orthorhombic TaIr₃O₈ (#71) by DFT-r2SCAN => formation energy -1.49 eV/atom
PoTeSe (P-3m1) by HSE06 with spin-orbit coupling => narrowing of HSE06's band gap by spin-orbit coupling 0.70 eV, band gap by HSE06 without spin-orbit coupling 0.70 eV
rhombohedral Al₂MgSbAsSe₄ (#166) by DFT-HSE06 => calculated band gap 0.45 eV
K5Ga2O5(NO3) (P-62c) by DFT-r2SCAN => formation energy -1.58 eV/atom
cubic ZnCu(100) (#198) by DFT-r2SCAN => surface energy 1.20 J/m2
trigonal Al₄Be₄C₅ (#164) by DFT-r2SCAN => bulk modulus 181 GPa
trigonal Ge₂O₆Te (#157) by DFT-HSE06 => calculated least direct gap 3.34 eV
monoclinic AgCrGe₂ (#12) by DFT-r2SCAN => formation energy 0.07 eV/atom
orthorhombic AcSbS₃ (#19) by r2SCAN+rVV10 => density 5.85 g/cm³, energy above competing phases -23 meV/atom, cohesive energy 4.63 eV/atom
orthorhombic MoVCuI₆ (#43) by r2SCAN+U+rVV10 => volume 34.8 Å³/atom
hexagonal Be₂ZnS₃ (#169) by r2SCAN+rVV10 => net magnetic moment 0.00 μB/atom
aragonite CaCO₃ (#62) by DFT-HSE06 => calculated band gap 6.80 eV
monoclinic CrGeO₄H (#9) by DFT-r2SCAN => largest atomic moment 2.33 μB, magnetisation 0.00 T, lead of parallel spins over the best other order -11 meV per magnetic atom
Hf2GeO2 (P63/mmc) by DFT-r2SCAN => formation energy -2.33 eV/atom
monoclinic FeTe₂(001) (#12) by r2SCAN+rVV10 (remark: perhaps lowered by a distortion) => surface energy 0.69 J/m2
trigonal Ga₂PtCoO₆ (#162) by r2SCAN+U (remark: the magnetic order is undecided) => net magnetic moment 0.10 μB/atom
tetragonal PdNi₇Co₄H (#123) by DFT-r2SCAN => shear modulus 92 GPa, Young's modulus 242 GPa
monoclinic HfTe₃ (#11), NM calculation by r2SCAN+rVV10 => density 8.00 g/cm³, cohesive energy 4.28 eV/atom, states at Fermi level 0.304 per eV per atom
monoclinic Sn₂HgCu₂O₄ (#6) by r2SCAN+rVV10 => formation energy -1.24 eV/atom
tetragonal Ti₂La₃N₅ (#139) by DFT-r2SCAN => formation energy -1.67 eV/atom
orthorhombic Ga₂Zn₂MnP₄ (#57) by r2SCAN+rVV10 => largest atomic moment 3.83 μB, magnetisation 0.00 T, lead of parallel spins over the best other order -29 meV per magnetic atom
rhombohedral GaInSeS (#160) by r2SCAN+rVV10 => net magnetic moment 0.00 μB/atom
monoclinic HfMnLaO₅ (#5) by r2SCAN+U => calculated least direct gap 1.08 eV
rhombohedral NaTiC₂N₄ (#166) by DFT-r2SCAN (remark: the magnetic order is undecided) => largest atomic moment 0.72 μB, magnetisation 0.13 T, lead of parallel spins over the best other order 0.0 meV per magnetic atom